DFT-r2SCAN gives NbPd7 in C2/m, #12 a ρ of 11.51 g/cm³, a signed distance to the hull of all other phases (positive above) of 59 meV/atom, a cohesive energy per atom of 4.65 eV per atom and a total density of states (TDOS) at EF of 0.58 per eV per atom.
DFT-r2SCAN predicts that Ni4CuAl3 in P4/mmm, #123 has a ρ of 6.87 g/cm³, a signed distance to the hull of all other phases (positive above) of 24 meV/atom, a cohesive energy per atom of 4.66 eV per atom and a total density of states (TDOS) at EF of 0.47 per eV per atom.
In experiments on SrSeO4 (P21/c), the density is 4.25 g/cm³. r2SCAN+rVV10 gives SrSeO4 in P21/c a ρ of 4.47 g/cm³, a signed distance to the hull of all other phases (positive above) of -143 meV/atom and a cohesive energy per atom of 4.59 eV per atom.
DFT-r2SCAN predicts that Y3Hf2N4 in C2/m, #12 has a ρ of 8.34 g/cm³, a signed distance to the hull of all other phases (positive above) of 46 meV/atom, a cohesive energy per atom of 6.66 eV per atom and a total density of states (TDOS) at EF of 0.27 per eV per atom.
OFR2 predicts that V3Mn2Ru in P4/mmm, #123 has a ρ of 8.34 g/cm³ and a total density of states (TDOS) at EF of 0.74 per eV per atom.
DFT-r2SCAN gives CuTaO3 in C2/m, #12 a ρ of 7.08 g/cm³, a signed distance to the hull of all other phases (positive above) of 42 meV/atom and a cohesive energy per atom of 6.32 eV per atom.
r2SCAN+U gives Cu3Mo2O9 in P-1 a ρ of 4.66 g/cm³ and a signed distance to the hull of all other phases (positive above) of 5 meV/atom.
DFT-r2SCAN predicts that YFe8Al4 in I4/mmm, #139 has a ρ of 5.87 g/cm³, a signed distance to the hull of all other phases (positive above) of 80 meV/atom, a cohesive energy per atom of 4.47 eV per atom and a total density of states (TDOS) at EF of 0.60 per eV per atom.
DFT-HSE06 gives Cu2SeBr in I-42d a ρ of 5.29 g/cm³ and a signed distance to the hull of all other phases (positive above) of 88 meV/atom.
DFT-r2SCAN gives AgIn3 in R-3m, #166 a ρ of 7.95 g/cm³, a signed distance to the hull of all other phases (positive above) of 59 meV/atom, a cohesive energy per atom of 2.51 eV per atom and a total density of states (TDOS) at EF of 0.34 per eV per atom.
DFT-PBEsol predicts that Sr3In in P6_3/m, #176 has a ρ of 3.83 g/cm³, a signed distance to the hull of all other phases (positive above) of 13 meV/atom and a total density of states (TDOS) at EF of 0.78 per eV per atom.
DFT-r2SCAN predicts that Ag2BeSnTe4 in I-42m, #121 has a ρ of 5.84 g/cm³, a signed distance to the hull of all other phases (positive above) of 33 meV/atom and a cohesive energy per atom of 2.94 eV per atom.
DFT-r2SCAN predicts that HfCrB4 in P6/mmm has a ρ of 8.53 g/cm³, a signed distance to the hull of all other phases (positive above) of 35 meV/atom, a cohesive energy per atom of 6.44 eV per atom and a total density of states (TDOS) at EF of 0.20 per eV per atom.
DFT-r2SCAN predicts that MnCoB in Fmmm, #69 has a ρ of 7.58 g/cm³, a signed distance to the hull of all other phases (positive above) of 152 meV/atom, a cohesive energy per atom of 4.94 eV per atom and a total density of states (TDOS) at EF of 0.35 per eV per atom.
DFT-r2SCAN gives Pb3O2Se in Cmcm a ρ of 8.19 g/cm³, a signed distance to the hull of all other phases (positive above) of 57 meV/atom and a cohesive energy per atom of 3.78 eV per atom.
DFT-r2SCAN predicts that HgGa2Se3 in P2_1/m, #11 has a ρ of 4.99 g/cm³, a signed distance to the hull of all other phases (positive above) of 57 meV/atom and a cohesive energy per atom of 2.82 eV per atom.
vdW-DF3-opt2 predicts that NbTeSe in P63mc has a ρ of 6.99 g/cm³, a signed distance to the hull of all other phases (positive above) of 26 meV/atom and a total density of states (TDOS) at EF of 1.04 per eV per atom.
DFT-r2SCAN predicts that Pb2OSe in P21/m has a ρ of 8.05 g/cm³, a signed distance to the hull of all other phases (positive above) of 59 meV/atom and a cohesive energy per atom of 3.65 eV per atom.
r2SCAN+rVV10 predicts that CsCuZrS3 in Cmcm has a ρ of 4.51 g/cm³, a signed distance to the hull of all other phases (positive above) of -113 meV/atom and a cohesive energy per atom of 4.86 eV per atom.
DFT-r2SCAN gives Y2Sc2O in P4/mmm, #123 a ρ of 4.31 g/cm³, a signed distance to the hull of all other phases (positive above) of 82 meV/atom, a cohesive energy per atom of 5.04 eV per atom and a total density of states (TDOS) at EF of 1.04 per eV per atom.
DFT-r2SCAN gives SrCu3Si2 in C2/m a ρ of 5.55 g/cm³, a signed distance to the hull of all other phases (positive above) of 54 meV/atom, a cohesive energy per atom of 4.08 eV per atom and a total density of states (TDOS) at EF of 0.40 per eV per atom.
DFT-r2SCAN gives Zr8C4O3 in R-3m, #166 a ρ of 6.78 g/cm³, a signed distance to the hull of all other phases (positive above) of 15 meV/atom, a cohesive energy per atom of 7.39 eV per atom and a total density of states (TDOS) at EF of 0.31 per eV per atom.
DFT-r2SCAN predicts that Ca2LaTaO6 in Pc has a ρ of 6.04 g/cm³, a signed distance to the hull of all other phases (positive above) of -9 meV/atom and a cohesive energy per atom of 6.76 eV per atom.
r2SCAN+rVV10 gives ordered Cd0.5Zn0.5SnSb2 in I-4, #82 a ρ of 5.73 g/cm³, a signed distance to the hull of all other phases (positive above) of 4 meV/atom and a cohesive energy per atom of 2.70 eV per atom.